Calculations on ordered Al₀.₂Ga₀.₈P₀.₄As₀.₆ [Cm] with r2SCAN yield a mean atomic volume of 21.7 Å^3/atom. Calculations on YbIn [Pm-3m] with SG4 yield an average DOS within approximately ±0.4 eV of the Fermi level of 0.478 states/eV per atom. Calculations on CrNi₃Te₄ [P-43m] with HSE06 yield a highest spin magnetic moment among all atomic sites of 2.985 μ_B. Calculations on a V_Pd× center (site 3 of 4) in Pd₅Bi₂ [P-1] (28-atom supercell, Bi-rich conditions) with r2SCAN yield a formation energy E_f of 0.05 eV. Calculations on a (110) slab of half-Heusler TiIrAs (film thickness 4.2 Å) with HSE06 (remark: doubtful: it includes the strain energy of another functional's geometry) yield a surface energy per unit area of 1.93 J/m^2. Calculations on a 2D form of Hf₂ZrSn₂S₁₀ [Cm] (2-layer slab) with HSE06+D3(BJ) yield a VBM depth below vacuum of 7.23 eV. With PBEsol, we obtain for a (100)-oriented film of SrCa₂Zn₂ (around 9 Å in thickness, indices relative to the ordered structure's axes, outermost Ca exchanged for Ba) (remark: doubtful) an average DOS within approximately ±0.2 eV of the Fermi level of 1.029 states/eV per atom. With PBEsol, we obtain for a neutral Co-on-Sc antisite in ScCo4Zn [F-43m] (24-atom cell, from the pure elements) a formation energy E_f of 2.60 eV. With r²SCAN+D3(BJ), we obtain for a V_Ge× center (4-fold site) in Sr₂Mg₄InGe₃ [P-4m2] (calculated in a cell of 30 atoms) an average DOS within approximately ±0.4 eV of the Fermi level of 0.247 states/eV per atom. Calculations on B₂CSe [I-42d] with PBEsol yield a mean atomic volume of 9.7 Å^3/atom. With MACE-MPA-0+D3(BJ) (machine-learned potential), we obtain for a (010) slab of BaWN₃ [C2/m] (film thickness 7.7 Å) a surface energy per unit area of 0.91 J/m^2. Calculations on a (110) slab of ordered Sr₀.₅Ca₂.₅Mg₂ [P4/mmm] (film thickness 5.6 Å) with PBEsol yield a work function φ of 2.87 eV. Calculations on a Ga_In center in InAl₆Sb₇ [R3m] (1 out of 4) with r2SCAN yield a calculated largest energy gap near the Fermi level of 1.216 eV and a calculated energy gap between occupied and unoccupied states of 1.216 eV. Calculations on B substituting for C in Ti3AuC [Pm-3m] (1 in 8) with AM05 yield an average DOS within approximately ±0.4 eV of the Fermi level of 0.712 states/eV per atom. With LDA, we obtain for Cl substituting for O in Zr3O [P6322] (1 in 6) (remark: doubtful: it includes the strain energy of another functional's geometry) a substitution energy of 4.33 eV. With r2SCAN, we obtain for a (100) slab of Cr₈N [P4₂/mnm] (film thickness 16.5 Å) an average DOS within approximately ±0.2 eV of the Fermi level of 0.862 states/eV per atom. With LDA, we obtain for U₂PtC₂ [I4/mmm] an average DOS within approximately ±0.4 eV of the Fermi level of 1.926 states/eV per atom, an electron spin polarization in an energy window around E_F of 46.33 % and a highest spin magnetic moment among all atomic sites of 0.821 μ_B. Calculations on Sn substituting for In (site 1 of 2) in In3Te4 [R-3m] (1 in 12) with vdW-DF-C09 (remark: doubtful) yield an average DOS within approximately ±0.4 eV of the Fermi level of 0.247 states/eV per atom. Calculations on a (100) slab of C49 HfGe₂ (film thickness 3.8 Å) with PET-OMat-S (machine-learned potential) yield a surface energy per unit area of 1.44 J/m^2. Calculations on Br substituting for S (site 1 of 3) in orpiment (As2S3) [P21/c] (2.78% Br) with r²SCAN+D3(BJ) yield a length of lattice vector a of 4.222 Å, a unit cell dimension b of 9.673 Å, a c-axis length of 12.24 Å, an average of the 2 shortest interatomic distances from the doping site of 2.778 Å and a volume change per atom of -0.342 %. Calculations on a Si_Sb center in Hf₅CuSb₃ [P6₃/mcm] (1 out of 12) with BEEF-vdW (remark: doubtful: it includes the strain energy of another functional's geometry) yield a substitution energy of -0.40 eV. With r²SCAN+D3(BJ), we obtain for a neutral Al-on-B antisite (next to 3 N) in Al3B3N5P [Cm] (36-atom cell, from the pure elements) (remark: doubtful: the cells may differ in a second way, such as a distortion that only some of them made, so their differences needn't come from the stated change) a formation energy E_f of -2.55 eV. Calculations on a 2D form of CuB₂C₈N₈ [C2/m] (1L) with r²SCAN+D3(BJ) yield a cleavage energy E_cl of 0.41 J/m^2. Calculations on a V_Ba× center (next to 8 Ba, 5 Ga and 2 Ge) in Ba₄Ga₃Ge [Pmm2] (pure-element reservoirs, 32-atom supercell) with PBEsol yield a formation energy E_f of 1.97 eV. Calculations on the (100) surface of Ba2HgSb2 [Cmc21] (9.7 Å film) with HSEsol yield a calculated E_g of 1.31 eV. Calculations on a V_In× center (site 1 of 2) in In₂GaN₃ [R3] (calculated in a cell of 24 atoms) with LDA yield a cell spin magnetic moment of 2.925 μ_B and a highest spin magnetic moment among all atomic sites of 0.252 μ_B. With PBEsol, we obtain for the (110) surface of LaHS2 [P21/m] (10.1 Å film) a film thickness t from the outermost nuclear positions of 8.818 Å and a minimum nearest-neighbour distance of 1.361 Å. Calculations on a P_Se center (site 5 of 7) in ordered VSnS₀.₅Se₃.₅ [Cm] (7.14% P substitution) with rVV10 yield an average DOS within approximately ±0.4 eV of the Fermi level of 0.475 states/eV per atom, an electron spin polarization in an energy window around E_F of 13.79 %, a cell spin magnetic moment of 0.942 μ_B and a highest spin magnetic moment among all atomic sites of 0.724 μ_B. Calculations on a V_Ge× center (5-fold site) in ordered BaAg₂Sn₀.₅Ge₁.₅ [P-4m2] (pure-element reservoirs, 30-atom supercell) with PBEsol (remark: doubtful) yield a formation energy E_f of 1.45 eV. With PBEsol, we obtain for a Zn_Al center (site 2 of 2) in thiogallate-type CdAl₂S₄ (1 out of 10) a cell spin magnetic moment of 0.998 μ_B and a highest spin magnetic moment among all atomic sites of 0.091 μ_B. Calculations on a (010) slab of SrAu₂SnS₄ [I222] (film thickness 15.2 Å) with r2SCAN yield an electron affinity (EA) of 4.07 eV. Calculations on a (110) slab of Sr₄AuGa [P4/mmm] (film thickness 5.4 Å) with r2SCAN yield a calculated E_g of 0.00 eV.